DFT results

Crystal, Functional, Remark, Contact angle [degrees]
CuAu (101) bonded to δ-MoN-structured MoN (0001), r2SCAN+rVV10, -, 63
Pb (001) bonded to N-terminated ε-Fe2N-structured Ta2N (0001), r2SCAN+rVV10, -, 65
TiN (001) bonded to Co2Si-structured Ni2Si (210), r2SCAN+rVV10, -, 73
Au (001) bonded to FeB-structured TiSi (001), r2SCAN+rVV10, -, 0
Cr(110) on B-ended Mo2B(001) (CuAl2 structure), r2SCAN+rVV10, this method failed its lab check, 60
TiN (001) bonded to tugarinovite-structured MoO2 (−101), r2SCAN+rVV10, this method failed its lab check, 76
Au (111) bonded to B-terminated aluminium diboride-structured NbB2 (0001), r2SCAN+rVV10, -, 35
Al (111) bonded to MgB-terminated aluminium diboride-structured MgB2 (10−14), r2SCAN+rVV10, -, 25
Cu3Au (111) bonded to C (110) (diamond type), r2SCAN+rVV10, this method failed its lab check, 45
Sb(0001) on HfO2(001) (tetragonal zirconia structure), r2SCAN+rVV10, this method failed a lab check: a work of adhesion's change between two substrates, 45
Y(0001) on LiTaO3(10−10) (lithium niobate structure), r2SCAN+rVV10, this method failed its lab check, 41
Pd (111) bonded to TaN-terminated ε-Fe2N-structured Ta2N (10−11), r2SCAN+rVV10, this method failed its lab check, 8
Au (111) bonded to Si-terminated caesium chloride-structured RuSi (111), r2SCAN+rVV10, -, 39
CoAl (110) bonded to Ta-terminated ε-Fe2N-structured Ta2N (0001), r2SCAN+rVV10, -, 14
Au (001) bonded to Co2Si-structured Ni2Si (100), r2SCAN+rVV10, -, 0
Au (001) bonded to caesium chloride-structured RuSi (110), r2SCAN+rVV10, -, 0